Computed values

Crystal	Symmetry	Case	Theory	Remark	ω_max(Γ) [1/cm]
HfNi5	Cmmm	-3% biaxial strain in the (100) plane	r²SCAN	without LO-TO splitting	283